Simulation summary

With transition-state theory on r2SCAN+rVV10, we obtain for the reaction Ru(tmm)(CO)3 → Ru(CO)3* + tmm* (Ru(tmm)(CO)3 = tricarbonyl(trimethylenemethane)ruthenium) at a full inhibitor layer of aniline (bound by aniline → C6H6N* + ½ H2; 5.4 per nm²), less one molecule per cell, on bare Cu(111) (1.48 nm² cell, gas at 10 Pa) (remark: not checked against measurements; the top may be a constrained point on the way into the layer; with estimated vibrations) a k_B T² d ln k/dT for the reaction from the adsorbed state at 250 °C of 2.50 eV, a log10(ν / s⁻¹) of the reaction out of the adsorbed state at 250 °C of 13.3, a log10 k_fwd (k_fwd in s⁻¹, adsorbed reactant) at 250 °C of -10.9, a log10 of the reverse rate constant in s⁻¹ at 250 °C of 4.9 and a base-10 logarithm of the per-site forward rate in s⁻¹ at 250 °C, assuming no reverse reaction of -20.8.
With PBEsol, we obtain for Cd on Al's site in Al in Fm-3m (remark: this method missed its lab check) a ΔE^f (hydrostatic, ΔV/V_0 = -1.5%) of 47 meV, a ΔE^f (hydrostatic, ΔV/V_0 = +1.5%) of -46 meV, a ΔE_f at -2% biaxial strain in the (111) plane of 76 meV, a ΔE_f at +2% biaxial strain in the (111) plane of -65 meV, a formation energy change ΔE_form (uniaxial stress ∥ [100], -1% strain) of 12 meV and a formation energy change ΔE_form (uniaxial stress ∥ [100], +1% strain) of -6 meV.
With r2SCAN with a full core hole, we obtain for an O atom (neighbours Ga at 1.91 Å (which has 5 O), In at 2.11 Å (5 O), In at 2.15 Å (6 O); 2.41 Å from the defect) at an O vacancy (charge 0; the missing O was bonded to 1 In and 3 Ga; nearest metals Ga at 1.8 Å, Ga at 2.3 Å, Ga at 2.3 Å, In at 2.4 Å and Ga at 3.6 Å) in amorphous InGaZnO4 (remark: such values missed their lab check; a learned potential made the glass; it may ionize in a larger cell) an O K-edge onset energy relative to that of the same atom in the defect-free cell of -0.27 eV and a centre-of-gravity shift of the O K-edge absorption spectrum with respect to the same atom in the defect-free cell of -0.03 eV.
With HSE06-D3(BJ)//r2SCAN+rVV10, we obtain for the reaction SiH2Cl2(g) → SiHCl2* + H* (dissociative adsorption; SiHCl2 goes to the C atom and H to the Si atom) at an atom of a step's edge and the lower terrace's nearest (bare C and bare Si) on otherwise H-passivated 4H-SiC(0001) surface with bilayer-high steps (periodic surface cell, 2.62 nm²) (remark: not checked against measurements) an adsorption energy before reaction (negative if bound) of -0.69 eV and a reaction energy ΔE, separated reactants → product of -3.73 eV.
With HSE06 on r2SCAN geometries, we obtain for a Ga atom (bonded to 5 O at 1.83 to 1.98 Å) in amorphous In-Ga oxide (In:Ga = 1:1) (defect-free, quenched sample 2) (remark: such values missed their lab check; a learned potential made the glass) a ⁷¹Ga C_Q of 21.6 MHz.
Calculations on a neutral Ir vacancy (VIr) in iridium monosilicide (IrSi) in Pnma, No. 62 (μ_Ir taken from the elemental phase) with PBEsol on rescaled r2SCAN geometries (remark: not checked against measurements) yield an E_f of 1.8 eV.
With B3LYP-D4/C-PCM, we obtain for the sixth intermediate in the aqueous cleavage of the Si-N bond of Si(NH2)2(OH)-N(SiH3)2 (a cluster model of silicon nitride) by water (helped by H3PO4) (3 further explicit waters, etchant at 1 mol/L, associative path; at this point: adduct) a Si–N distance to the leaving group of 1.802 Å.
Calculations on a single Ir adatom on clean TiC(100) with RPBE (remark: the same calculation in r2SCAN+rVV10 missed its lab check on barriers) yield a lowest-barrier direction's hop activation energy of 0.312 eV.
Calculations on Co(PF3)2 adsorbed on Co(0001) with optB88-vdW//rev-vdW-DF2 (remark: the same calculation in rev-vdW-DF2 missed its lab check; a bond is so stretched that an adsorbate may be little more than its pieces; a ligand is bound by another atom than usual) yield a formation energy referenced to solid Co and gas-phase HF, PH₃ and H₂ of -4.88 eV.
Calculations on the gas-phase reaction SbH2(OMe) → SbH2 + OMe with a collision-limit estimate on ωB97M-V//PBE0-D3(BJ) (remark: not checked against measurements) yield a log10(k∞,max/s⁻¹) at 200 °C of -10.7, a log10(k∞,max/s⁻¹) at 300 °C of -5.7 and a log10(k∞,max/s⁻¹) at 400 °C of -2.2.
Calculations on Al on N's site in wurtzite AlN in P63mc (charge -1, spin 1/2, about Cs symmetry, nucleus: N with 4 Al at 1.85 to 1.93 Å, 3.33 Å from the atom with the most spin, mean of 2 alike) with r2SCAN on HSE06 geometries (remark: the sign means little, as η is near 1) yield a C_Q(¹⁴N) of -0.50 MHz.
With r2SCAN+rVV10, we obtain for the etch step (*Si)3Si• + CH3F(g) → (*Si)3SiF + CH3(g) (the dangling bond taking F from CH3F) on Si(111) with one F bonded to every outermost Si atom (1.15 nm^2 surface supercell) (remark: its electronic state is in doubt) a silicon-fluorine distance in the transition-state geometry, for the bond that forms of 1.79 Å, a F-C separation at the saddle point (bond broken in the reaction) of 1.69 Å and a ν_imag of the transition state (lower bound) of 830 cm-1.
Calculations on the reaction MoF5* + H2 → MoHF4* + HF on amorphous Ta₂O₅ with an OH density of 4.7 per nm², holding the product of O-H* + MoF₆ → O-MoF₅* + HF (simulation cell cross-section 1.27 nm²) with r2SCAN+rVV10 (remark: one patch of a glass that a learned potential made; the precursor's own reaction is doubtful; the slab has a lower form) yield a Bader charge on the reacting Mo atom in the transition state of 2.97 e and a Bader charge on the reacting F atom in the transition state of -0.69 e.
With RPBE, we obtain for a B atom occupying a Si lattice site (BSi) in zirconium disilicide (ZrSi₂) in Cmcm, No. 63 (4c Si position, closest atom Si at 2.39 Å) (remark: not checked against measurements) a formation energy relative to the most stable B site in the extreme Zr-rich limit, where a native defect has zero formation energy of 0.00 eV, a formation energy relative to the most stable B site in the extreme Si-rich limit, where a native defect has zero formation energy of 0.00 eV and a formation energy relative to the most stable B site, at the midpoint of the chemical potential range of 0.00 eV.
Calculations on an O atom (neighbours Zn at 1.96 Å (which has 4 O), In at 2.07 Å (5 O), In at 2.08 Å (5 O)) in a-InGaZnO (In:Ga:Zn = 1:1:4) (quenched structure 4, no defects, broadening of 1 eV, energy axis shifted so the ZnO peak matches experiment) with LAK with a full core hole on r2SCAN geometries (remark: not checked against measurements; a learned potential made the glass) yield an O K-edge σ_abs at peak 1 of 4 of 0.79 Mb, a σ_abs at O K-edge peak 2 of 4 of 1.00 Mb, an oxygen K-edge X-ray absorption cross section at peak 3 of 4 of 0.48 Mb and a peak absorption cross section σ_peak at the oxygen K edge (4th peak out of 4) of 0.38 Mb.
With r2SCAN-D4//ωB97X-D3(BJ), we obtain for gaseous W(NH2) (name: amidotungsten) (remark: not checked against measurements) an anion vertical electron detachment energy (VEDE) of 0.68 eV.
With r²SCAN, we obtain for an interstitial H atom (Hᵢ) in hafnium orthosilicate (HfSiO₄) in I4₁/amd, No. 141 (q = +1) (remark: such values missed their lab check; the frozen core may make Si's shifts 10 to 20% too large) an initial-state chemical shift of the silicon 2p binding energy for one atom 2.2 Å from the centre of the defect, referenced to the perfect lattice of 0.85 eV, an initial-state chemical shift of the silicon 2p binding energy for one atom 2.5 Å from the centre of the defect, referenced to the perfect lattice of 0.39 eV and an initial-state chemical shift of the silicon 2p binding energy for one atom 3.3 Å from the centre of the defect, referenced to the perfect lattice of 0.29 eV.
Calculations on NH3 adsorbed on a full inhibitor layer of acetic acid (bound by AcOH + OH* → C2H3O2* + H2O; 3.4 per nm²) on amorphous SiO₂ film surface with an areal OH density of 4.1/nm² (simulation cell cross-section 1.45 nm²) with r2SCAN+rVV10 (remark: one patch of a glass that a learned potential made; the slab has a lower form) yield a change in the surface-normal dipole moment per cell on adsorption, positive if its positive end is on the vacuum side of 0.27 e Å, a vibrational zero-point term in the adsorption energy of 0.08 eV and a ΔS_ads^harm at 250 °C, 1 bar of -135 J/(mol K).
With r²SCAN, we obtain for La,Ta-codoped polar orthorhombic HfO₂ (Pca2₁) with 6.25% La and 6.25% Ta on the cation sites (zero external stress, random alloy modelled by one Hf₂₈La₂Ta₂O₆₄ SQS) (remark: not checked against measurements) an a-axis lattice constant of 5.274 Å, a cell length b of 5.070 Å and a unit-cell parameter c of 5.095 Å.
With r2SCAN+rVV10, we obtain for P21/c monoclinic Hf₀.₅Zr₀.₅O₂ with 6.25% La and 6.25% Ga cation-site substitution and 3.12% compensating O-site vacancies (zero external stress, random alloy modelled by one Hf₁₄Zr₁₄La₂Ga₂O₆₂ SQS) an ECN of Ga of 4.6, a mean bond length at Ga sites of 1.960 Å, an ECN of O of 3.3 and a mean bond length at O sites of 2.126 Å.
With r²SCAN, we obtain for Si impurity at the (213̄1) twin boundary of hcp Ru (most favorable segregation site, 1 solute per 0.93 nm²) a nearest Ru neighbour distance from the Si solute of 2.35 Å, a Si solute charge from Bader analysis of 0.57 e and a Voronoi volume V_V of solute Si of 13.2 Å^3.
With HSE06+D3(BJ)//r2SCAN+rVV10, we obtain for a supported Bi_4 cluster on a single layer of WSe₂ (unreacted with the surface) (remark: the same calculation in r2SCAN+rVV10 missed its lab check) an energy of the heaped or upright form less the flat-lying form of -1.48 eV.
Calculations on Hf on Zn's site with added H near the interface of amorphous HfO2 on amorphous InGaZn4O7 (2.1 Å into the amorphous InGaZn4O7 from interface 1) with r²SCAN (remark: one site in one model; not checked against measurements) yield an E_bind of H (isolated-atom reference, positive = stable against loss of the atom), E_F at the amorphous InGaZn₄O₇ VBM of 4.53 eV, a dissociation energy for release of a free H atom, E_F at midgap of a-InGaZn₄O₇ of 3.87 eV and a dissociation energy for release of a free H atom, E_F = E_CBM of a-InGaZn₄O₇ of 3.21 eV.
With r2SCAN+rVV10, we obtain for Al(NMe2)3 adsorbed on bare Ir(111) (intact molecule, surface coverage 0.98 nm^-2) a slab deformation energy of 0.34 eV, an adsorbate deformation energy of 2.39 eV, an interaction energy (E_int) of the distorted fragments, adsorbate and surface of -6.62 eV and a nonlocal vdW term of the adsorption energy of -1.15 eV.
Calculations on the gas-phase ion-pair formation e⁻ + InMe2(CH2SiMe3) → InMe(CH2SiMe3)⁺ + CH3⁻ + e⁻ with B2GP-PLYP-D3(BJ)//ωB97X-D3(BJ) (remark: not checked against measurements) yield a reaction threshold energy from thermochemistry at 0 K of 8.25 eV.
With transition-state theory on rev-vdW-DF2//r2SCAN+rVV10, we obtain for the reaction CHO2* + H* → H2 + CO2* at a full inhibitor layer of HCOOH (bound by HCOOH + NH2* → CHO2* + NH3; 4.3 per nm²) on amorphous Si3N4 with 4.3 NH2 and 4.3 NH per nm² (1.16 nm² cell) (remark: r2SCAN+rVV10 missed its lab check on layers' densities and losses; its edge-sharing tetrahedra may be unusually reactive; one patch of a glass that a learned potential made; the slab has a lower form) an Arrhenius E_a of the forward reaction at 250 °C of 3.29 eV, a decadic logarithm of the rate constant for the forward step in s⁻¹ at 250 °C of -18.1 and a log10 of the reverse rate constant in s⁻¹ at 250 °C of 6.2.
Calculations on one Ar atom in a-SiOₓ (x = 1.75, Si₄₀O₇₀ model) (most favorable site in one cell, center to nearest glass atom 3.38 Å before insertion, shortest contact after insertion 3.41 Å for Ar–O) with r2SCAN+rVV10 (remark: not checked against measurements; the glass is a bond-switching model) yield a binding energy of the dissolved species in the host (free gas as zero, negative if bound) of -0.28 eV and a zero-point correction to the dissolution energy of 0.01 eV.
With transition-state theory on rev-vdW-DF2//r2SCAN+rVV10, we obtain for the reaction N-H* + PH2(tBu) → N-PH2* + isobutane (PH2(tBu) = (tert-butyl)phosphine) on a-Si₂N₂O with NH₂, OH and NH surface densities of 1.7, 3.4 and 3.4 nm⁻² (1.18 nm² surface unit cell, gas-phase pressure of 10 Pa) (remark: this method missed its lab check on sticking probabilities; its edge-sharing tetrahedra may be unusually reactive; one patch of a glass that a learned potential made; the slab has a lower form; with estimated vibrations) a log10 k_fwd (k_fwd in s⁻¹, adsorbed reactant) at 250 °C of -17.2.
Calculations on the reaction Mo(CH3)Cp2Cl* → MoCp2Cl* + CH3* on Mo(110) with RPBE//rev-vdW-DF2 (remark: the barrier may be far too high, as the path may not begin at the reactant's lowest pose; no saddle was found on the path) yield a forward barrier on the proposed reaction coordinate, measured from the adsorbed reactant of 0.38 eV.
With DD-r2SCAN, we obtain for a Zn atom occupying a Sn lattice site (ZnSn) in tetragonal rutile stannic oxide (lowest formation energy configuration for each q) (remark: not checked against measurements) a lowest principal value of the elastic dipole tensor for q = -2, E_F = E_VBM (positive = expansive) of 2.0 eV, an elastic dipole tensor, middle principal component, q = -2, E_F at VBM, positive if the defect expands the lattice of 2.2 eV and a largest principal value of the elastic dipole tensor in charge state -2 with the Fermi level at the VBM (positive for lattice expansion) of 5.8 eV.
With r2SCAN-D4/SMD//B3LYP-D4, we obtain for Si(SiH₃)₃-F + OH⁻ (Si-F cleavage in water, cluster model of halogen-etched Si) (no further explicit waters, etchant at 1 mol/L, associative path) (remark: this method missed its lab check; no saddle was found, so a constrained structure stands in for it; with so few waters the separated reactants lie too high, so the etchant seems too reactive) a first transition-state free energy referenced to the reactants at infinite separation (silicon–oxygen bond formation, 25 °C) of 17.8 kJ/mol.
With r2SCAN + Boltzmann transport with a constant mean free path, we obtain for Hf₃Te₂ in I4/mmm, No. 139 (r2SCAN-relaxed structure) (remark: not checked against measurements; without dispersion, so weakly bound layers or chains may lie too far apart) a transverse ordinary magnetoresistance Δρ/ρ_0 (three-axis mean, B × mean free path = 100 T·nm) of 1.1 %, a transverse ordinary magnetoresistance Δρ/ρ_0 (three-axis mean, B × mean free path = 1000 T·nm) of 42 %, a longitudinal orbital MR (three-axis average, field × mean free path = 100 T nm) of 0.41 % and a longitudinal orbital MR (three-axis average, field × mean free path = 1000 T nm) of 14 %.